First-principles data

Calculations on a Li-for-Mg substitution (Li_Mg) in high-temperature clinoenstatite (MgSiO3) (on the 4e position, fractional coordinates 0, 0.74, 0.25) with r2SCAN with HSE06 band edges (remark: further charges may be stable) yield an emission bandwidth at room temperature for electron capture by a center of charge 0 of 0.84 eV.

Calculations on Sn on Si's site in alpha-Si3N4 in P31c (site 6c at 0.08 0.51 0, in the growth that favours it most) with r2SCAN with HSE06 band edges yield a formation energy in the 0 charge state with the Fermi level at the valence band maximum of 2.81 eV, a formation energy in the -1 charge state with the Fermi level at the valence band maximum of 7.97 eV and a formation energy in the -2 charge state with the Fermi level at the valence band maximum of 11.77 eV.

Calculations on the Na self-interstitial (Na_i) in cubic NaPrTe2 in Fd-3m with r2SCAN+rVV10 with HSE06 band edges (remark: 4f levels left out) yield an ε(+1/0) − E_v of 1.60 eV and an E_c − ε(+1/0) of 0.02 eV.

Calculations on a neutral Cu vacancy (Vac_Cu) in tetragonal VPd6Cu in P4/mmm (Cu-rich chemical potentials) with DFT-r2SCAN yield an E_f (unrelaxed) of 1.38 eV and a total magnetic moment change ΔM of 0.1 μ_B.